Computed values

Task: estimate the r2SCAN result for an O atom (bonded to 2 In and 1 Ga; 3.86 Å from the defect) at interstitial H (charge -1; as H on metal; nearest metals Zn at 1.6 Å, In at 2.0 Å, Zn at 3.2 Å, Zn at 3.3 Å and In at 3.7 Å) in low-density amorphous InGaZnO4 (5.53 g/cm³) (remark: such values missed their lab check; a learned potential made the glass; usually not the lowest form at this charge).
Answer: quadrupole coupling C_Q of ¹⁷O 3.28 MHz and field-gradient asymmetry η 0.72

Task: estimate the r2SCAN result for an O atom (bonded to 1 In and 2 Ga; to 2 In and 2 Ga without the defect; 3.62 Å from the defect) at interstitial H (charge +1; as a hydroxyl; nearest metals In at 2.5 Å, In at 2.7 Å, In at 2.7 Å, In at 2.9 Å and Ga at 2.9 Å) in amorphous In-Ga-Zn-O (In:Ga:Zn = 3:2:1) (remark: such values missed their lab check; a learned potential made the glass).
Answer: quadrupole coupling C_Q of ¹⁷O 3.92 MHz and field-gradient asymmetry η 0.46

Q: What does HSE06 on r²SCAN geometries give for an O atom (bonded to 1 In, 1 Ga and 2 Zn at 1.96 to 2.26 Å) in amorphous In-Ga-Zn-O (In:Ga:Zn = 2:2:1) (quenched sample no. 4, free of defects) (remark: such values missed their lab check; a learned potential made the glass)?
A: The quadrupole coupling C_Q of ¹⁷O is 1.43 MHz.

Task: estimate the r2SCAN result for an O atom (bonded to 4 In at 2.10 to 2.32 Å) in amorphous In-Ga-Zn-O (In:Ga:Zn = 3:1:2) (quenched sample no. 7, free of defects) (remark: such values missed their lab check; a learned potential made the glass; the sign means little, as η is near 1).
Answer: quadrupole coupling C_Q of ¹⁷O -1.79 MHz and field-gradient asymmetry η 0.93

Q: What does LAK on r²SCAN geometries give for an O atom (bonded to 1 In and 2 Ga; 2.33 Å from the defect) at an O vacancy holding one H (charge -1; as H on metal; the missing O was bonded to 3 In and 1 Ga; nearest metals In at 1.8 Å, In at 2.4 Å, Ga at 2.6 Å, In at 3.5 Å and In at 3.6 Å) in amorphous In-Ga-Zn oxide (In:Ga:Zn = 2:1:1) (remark: such values missed their lab check; a learned potential made the glass; it may ionize in a larger cell; metals trap two of the electrons, and in HSE06 such forms are almost never as stable as charge +1; includes a lasting rearrangement of the glass)?
A: The quadrupole coupling C_Q of ¹⁷O is 3.05 MHz.

Q: What does r2SCAN give for an O atom (bonded to 1 In, 1 Ga and 1 Zn; 1.60 Å from the defect) at interstitial H (charge +1; as a hydroxyl; nearest metals Ga at 2.5 Å, In at 2.5 Å, In at 2.6 Å, Ga at 2.7 Å and In at 2.8 Å) in amorphous In-Ga-Zn-O (In:Ga:Zn = 4:2:3) (remark: such values missed their lab check; a learned potential made the glass)?
A: The quadrupole coupling C_Q of ¹⁷O is -2.50 MHz and the field-gradient asymmetry η is 0.53.

Q: What does LAK on r²SCAN geometries give for an O atom (bonded to 2 In and 1 Zn; to 2 In and 2 Zn without the defect; 2.98 Å from the defect) at an O vacancy (charge 0; the missing O was bonded to 1 In and 3 Zn; nearest metals Zn at 1.5 Å, Zn at 1.7 Å, Zn at 1.8 Å, In at 2.3 Å and Zn at 3.3 Å) in amorphous In-Ga-Zn oxide (In:Ga:Zn = 1:1:4) (remark: such values missed their lab check; a learned potential made the glass)?
A: The quadrupole coupling C_Q of ¹⁷O is -2.74 MHz.

Q: What does HSE06 on r²SCAN geometries give for an O atom (bonded to 1 In, 1 Ga and 2 Zn; 3.17 Å from the defect) at an O vacancy (charge +2; the missing O was bonded to 2 In and 2 Zn; nearest metals In at 2.0 Å, Zn at 2.3 Å, Zn at 2.3 Å, In at 3.0 Å and Zn at 3.4 Å) in amorphous In-Ga-Zn-O (In:Ga:Zn = 3:1:1) (remark: such values missed their lab check; a learned potential made the glass; includes a lasting rearrangement of the glass)?
A: The quadrupole coupling C_Q of ¹⁷O is 1.27 MHz.

Task: estimate the r2SCAN result for an O atom (bonded to 2 In and 2 Zn; 3.38 Å from the defect) at an O vacancy (charge 0; the missing O was bonded to 2 In and 1 Zn; nearest metals In at 1.7 Å, In at 1.9 Å, Zn at 2.1 Å, In at 3.4 Å and In at 3.5 Å) in amorphous In-Ga-Zn-O (In:Ga:Zn = 10:1:1) (remark: such values missed their lab check; a learned potential made the glass; it may ionize in a larger cell).
Answer: quadrupole coupling C_Q of ¹⁷O 1.36 MHz and field-gradient asymmetry η 0.35

Q: What does HSE06 on r²SCAN geometries give for an O atom (bonded to 3 Ga; 3.25 Å from the defect) at interstitial H (charge -1; as H on metal; nearest metals Ga at 1.6 Å, Ga at 2.3 Å, Ga at 2.6 Å, Ga at 2.7 Å and Ga at 3.1 Å) in Ga2O3 in the amorphous phase (remark: such values missed their lab check; a learned potential made the glass; usually not the lowest form at this charge; includes a lasting rearrangement of the glass)?
A: The quadrupole coupling C_Q of ¹⁷O is 4.95 MHz.

Task: estimate the r²SCAN with semicore states result for an O atom (bonded to 4 In at 2.09 to 2.31 Å) (the lower in coupling of 2 such) in amorphous In-Ga mixed oxide with a molar In-to-Ga ratio of 3:1 (quenched sample no. 1, free of defects) (remark: such values missed their lab check; a learned potential made the glass).
Answer: quadrupole coupling C_Q of ¹⁷O 2.16 MHz